Calculated properties

crystal & space group & functional & result \\
\hline
Fe$_5$S$_8$ & P2, No. 3 & r²SCAN+rVV10 & volume 17 Å3/atom \\
TiRuS3 & C2/m & r²SCAN+rVV10 & magnetic moment per atom 0.0 Bohr magnetons per atom \\